DFT results

| Crystal | Space group | Functional | Result |
|---|---|---|---|
| Ag2LuGaSe4 | I-4 | r²SCAN | lowest optical phonon at the zone centre (negative if imaginary) 21.52 cm⁻¹ |
| Cd3ZnSTe3 | P3m1 | HSE06 | calculated smallest direct gap 1.156 eV |